Calculated properties

Cu in Fm3̄m, adsorbed N* on the (100) facet, unreconstructed, with the step along [011], on the vicinal (9 -1 1) surface with terraces 11.4 Å wide, one N per 7.6 Å of step, with N at the step, bonded to 2 Cu of the terrace, 2 Cu of the step's foot and 1 Cu beneath the surface / PBEsol (remark: not checked against measurements; on a coarse k-mesh; may be a saddle) / energy relative to the most stable step site 0.24 eV